Computed values

Calculations on a C₂Si(11-20) slab in P3m1 (4.4 Å film) with r2SCAN meta-GGA (remark: doubtful: the gap is so narrow that the bands may be crossed or inverted) yield a calculated band gap Eg of 0.03 eV. With PBE+D3, we obtain for Al2ZnO4 spinel in Fd-3m a calculated band gap Eg of 4.03 eV. Calculations on a (110) surface slab of ThSiO₄ (thorium silicate) (about 13 Å thick, with Se for the outermost O) with DFT-LDA yield a calculated band gap Eg of 1.50 eV. With HSE06 hybrid DFT, we obtain for the (10-11) surface of TiO2 in P3121 (7.8 Å film) a calculated band gap Eg of 4.89 eV. Experimentally, bulk TiO2 (phase not stated) has a band gap of 3.2 eV (bulk). Calculations on BaSr₃Pb₄ in Cm with DFT (PBE) yield a calculated band gap Eg of 0.00 eV. Calculations on a Zr₄CP₄(100) slab in I4/mmm (4.6 Å film) with HSE06+D3(BJ) yield a calculated band gap Eg of 1.15 eV. Calculations on a B3 aluminum antimonide(110) slab (10.8 Å film) with DFT-LDA yield a calculated band gap Eg of 0.47 eV. As measured, bulk AlSb (zincblende, F-43m) has a band gap of 1.58 eV (300 K). With DFT (PBEsol), we obtain for a Fe₃CoNi₂(010) slab in C2/m (5.4 Å film) a calculated band gap Eg of 0.00 eV. With r2SCAN+D3(BJ), we obtain for a sheet of BiSbSe2Te in R3m (2 layers) a calculated band gap Eg of 0.91 eV. As measured, bulk BiSbSe2Te (phase not stated) has a band gap of 0.3 eV (single crystal, approximate, bulk gap of topological insulator). With HSE06@PBE, we obtain for a GeSiO₄(100) slab in Pmn2₁ (5.6 Å film) a calculated band gap Eg of 4.65 eV. With r2SCAN+D4, we obtain for a SrCa(110) slab in P4/mmm (8.6 Å film) a calculated band gap Eg of 0.00 eV. Calculations on a wurtzite magnesium selenide(11-20) slab in P6₃mc (6.3 Å film) with r2SCAN meta-GGA yield a calculated band gap Eg of 3.47 eV. Experiment gives bulk MgSe (zinc blende, F-43m) a band gap of 4.05 eV (300 K). With r2SCAN meta-GGA, we obtain for a ZrHfC₂(10-10) slab in R-3m (4.7 Å film) a calculated band gap Eg of 0.00 eV. With DFT (PBE), we obtain for a RuMnO₄(010) slab in Cmmm (9.6 Å film) (remark: doubtful) a calculated band gap Eg of 0.00 eV. With WC, we obtain for Fe2SeTe in P-6m2 a calculated band gap Eg of 0.00 eV. Calculations on CuInSnO₄ in Imma with rSCAN yield a calculated band gap Eg of 0.00 eV. Calculations on a 2D slab of SnGeSe₂ in P2₁/m (4 layers) with HSE06@PBE yield a calculated band gap Eg of 1.01 eV. Calculations on KScHf₂O₆ in Pmm2 with GW (G0W0@PBE) yield a calculated band gap Eg of 5.33 eV. With revTPSS, we obtain for an α-lead fluoride(001) slab (11.5 Å film) a calculated band gap Eg of 4.44 eV. Experiment gives bulk PbF2 (CaF2 type, Fm-3m) a band gap of 5.0 eV (approximate). Calculations on a B₂NP(11-20) slab in P3m1 (7.2 Å film) with HSE06@PBE yield a calculated band gap Eg of 1.83 eV. Calculations on a 2D slab of BiAsSe₂Te in R3m (3 layers) with HSE06@PBE yield a calculated band gap Eg of 0.80 eV. With DFT (PBEsol), we obtain for the (110) surface of β-SrSi2 in I41/amd (10.9 Å film) a calculated band gap Eg of 0.00 eV. As measured, bulk SrSi2 (SrSi2 type, P4332) has a band gap of 0.04 eV (thermal gap from carrier density at 180-300 K, Hall carrier density). With PBE0@PBE, we obtain for the (11-20) surface of InAlN2 in P3m1 (8.2 Å film) a calculated band gap Eg of 2.84 eV. In experiments on Al0.5In0.5N (alloy, wurtzite, P63mc), the optical gap is 2.56 eV (film, sputtered on sapphire, degenerate n-type 10^20-10^21 cm-3, Burstein-Moss shifted). With DFT-LDA, we obtain for YTaS₆ in Pm a calculated band gap Eg of 0.00 eV. With HSE06@PBE, we obtain for GeSi₂N₄ in P2₁/m a calculated band gap Eg of 5.32 eV. With DFT (PBEsol), we obtain for TiSb₂ (titanium diantimonide) in I4/mcm a calculated band gap Eg of 0.00 eV. Calculations on the (010) surface of HfTiO4 in P21212 (10.1 Å film) with DFT-LDA yield a calculated band gap Eg of 2.84 eV. When HfTiO4 (orthorhombic, Pbcn) is measured, the optical gap is 3.42 eV (film, annealed, indirect allowed transition, XPS Hf:Ti 0.38:0.62, optical absorption). With DFT (PBEsol), we obtain for the (0001) surface of C40 VSi2 in P6222 (8.5 Å film) a calculated band gap Eg of 0.00 eV. Measurements on bulk VSi2 (P6222) find a band gap of 0 eV (a metal, no gap). With DFT (PBEsol), we obtain for a L12 LiAu₃(111) slab (9.2 Å film) a calculated band gap Eg of 0.00 eV. With r2SCAN meta-GGA, we obtain for ZrScAg₅Hg in Amm2 a calculated band gap Eg of 0.00 eV. With DFT-LDA, we obtain for a Pd₂Pt₄Ge₃(010) slab in Amm2 (11.6 Å film) a calculated band gap Eg of 0.00 eV. Calculations on an InGa₂P₂As(100) slab in Imm2 (4.0 Å film) with PBE+D4 yield a calculated band gap Eg of 1.80 eV.